Computed values

Crystal & Case & Theory & Remark & Result \\
\hline
amorphous HfO2 surface with OH groups at a density of 6.7 nm⁻², following the adsorption step Ru(PhEt)(Et-chd) + O-H* → O-Ru(PhEt)(Et-chd·H)* & reaction Ru(PhEt)(Et-chd·H)* + H2 → Ru(Et-chd·H)(H2)* + PhEt (with further changes of bonds), surface cell area 1.19 nm², p = 10 Pa & transition-state theory on HSE06-D3(BJ)//r²SCAN+rVV10 & not checked against measurements; a lower path may exist; one patch of a glass that a learned potential made; other bonds change too; the precursor's own reaction is doubtful; the saddle covers only part of the step; with estimated vibrations & log10 of the net rate per site in s⁻¹ at 150 °C, ignoring competing reactions -11.0; log10 of the net rate per site in s⁻¹ at 250 °C, ignoring competing reactions -8.3; log10 of the net rate per site in s⁻¹ at 350 °C, ignoring competing reactions -6.5; log10 of the net rate per site in s⁻¹ at 450 °C, ignoring competing reactions -5.2 \\
pristine (100) surface of TiN & reaction Mo(cht)(CO)3 → Mo(cht)(CO)2* + CO* (and then CO leaves to the gas; Mo(cht)(CO)3 = tricarbonyl(cycloheptatriene)molybdenum) at a full inhibitor layer of ethanol (bound by EtOH → C2H5O* + ½ H2; 6.7 per nm²), 1.78 nm² of surface per supercell & r²SCAN+rVV10 & not checked against measurements; a higher saddle may lie on the way; from a constrained structure, not a true saddle; its electronic state is in doubt & activation energy E_a referenced to the adsorbed state 2.31 eV \\
Ru(10-10) (clean surface) & reaction [C6H5N]H* + Hf(NMe2)4 → [C6H5N]Hf(NMe2)3* + HNMe2 (Hf(NMe2)4 = tetrakis(dimethylamido)hafnium) at a full inhibitor layer of aniline (bound by aniline → C6H6N* + ½ H2; 3.3 per nm²), 0.92 nm² of surface per supercell & optB88-vdW//r²SCAN+rVV10 & not checked against measurements; its electronic state is in doubt; r2SCAN+rVV10's magnetism here may be an artefact & apparent barrier (transition state vs. separated reactants) 0.27 eV; adsorbed-product state energy with respect to the isolated reactants -0.34 eV; ΔE_r for non-interacting reactants going to non-interacting products -0.49 eV \\
amorphous SiO2 surface with an OH density of 4.1 nm⁻² & reaction C4H11O2Si* + H2O → C4H12O3Si + H* at a full inhibitor layer of butyltrihydroxysilane (bound by Si(nBu)(OH)3 + H* → SiC4H11O2* + H2O; 2.8 per nm²), surface cell area 1.45 nm², p = 10 Pa & transition-state theory on rev-vdW-DF2//r²SCAN+rVV10 & r2SCAN+rVV10 missed its lab check on layers' densities and losses; one patch of a glass that a learned potential made; the slab has a lower form & log10 of the net rate per site in s⁻¹ at 150 °C, ignoring competing reactions -10.6; log10 of the net rate per site in s⁻¹ at 250 °C, ignoring competing reactions -8.6; log10 of the net rate per site in s⁻¹ at 350 °C, ignoring competing reactions -7.2; log10 of the net rate per site in s⁻¹ at 450 °C, ignoring competing reactions -6.2 \\
bare W(110) & reaction HfCp2Me2 → Hf(C5H5)2Me* + Me* (HfCp2Me2 = bis(cyclopentadienyl)dimethylhafnium) at a full inhibitor layer of butanethiol (bound by BuSH → C4H9S* + ½ H2; 6.1 per nm²), less one molecule per cell,, 1.48 nm² cell, gas at 10 Pa & transition-state theory on rev-vdW-DF2//r²SCAN+rVV10 & not checked against measurements; from a constrained structure, not a true saddle; the reference layer relaxed to a lower form; with estimated vibrations & Arrhenius activation energy at 250 °C, relative to the adsorbed state 4.40 eV; log10 of the first-order rate constant for reaction of the adsorbed species, in s⁻¹, at 250 °C -32.4; log10 of the probability of reaction per gas-surface collision at 250 °C -46.3 \\
Mo(110) (clean surface) & reaction MoO2Cl2 → MoOCl2* + O* at a full inhibitor layer of (dimethylamino)dimethyl(octyl)silane (bound by SiMe2(nOct)(NMe2) → SiC12H28N* + ½ H2; 2.6 per nm²), surface cell area 1.54 nm², p = 10 Pa & transition-state theory on r²SCAN+rVV10 & not checked against measurements; from a constrained structure, not a true saddle; other bonds change too; the top may be a constrained point on the way into the layer; with estimated vibrations & log10(k_−1/s⁻¹) for the reverse step at 400 °C -12.5 \\
Cu(111) (clean surface) & reaction Ru(tmm)(CO)3 → Ru(tmm)(CO)2* + CO* (Ru(tmm)(CO)3 = tricarbonyl(trimethylenemethane)ruthenium) at a full inhibitor layer of butyltrihydroxysilane (bound by Si(nBu)(OH)3 → SiC4H11O3* + ½ H2; 5.4 per nm²), surface cell area 1.48 nm², p = 10 Pa & transition-state theory on optB88-vdW//r²SCAN+rVV10 & not checked against measurements; a surface atom is drawn up, over an unknown barrier; from a constrained structure, not a true saddle; its electronic state is in doubt; the reference layer relaxed to a lower form; with estimated vibrations & Arrhenius activation energy at 250 °C, relative to the adsorbed state 3.48 eV; log10 of the first-order rate constant for reaction of the adsorbed species, in s⁻¹, at 250 °C -20.9; log10 of the probability of reaction per gas-surface collision at 250 °C -35.5 \\
amorphous Al2O3 surface with an OH density of 7.2 nm⁻² & reaction GaCl3 → GaCl2* + Cl* at a full inhibitor layer of aniline (bound by aniline + OH* → C6H6N* + H2O; 4.5 per nm²), less one molecule per cell,, surface cell area 1.11 nm², p = 10 Pa & transition-state theory on HSE06-D3(BJ)//r²SCAN+rVV10 & not checked against measurements; from a constrained structure, not a true saddle; one patch of a glass that a learned potential made; the slab has a lower form; the top may be a constrained point on the way into the layer; with estimated vibrations & log10 of the first-order rate constant for reaction of the adsorbed species, in s⁻¹, at 250 °C 10.4 \\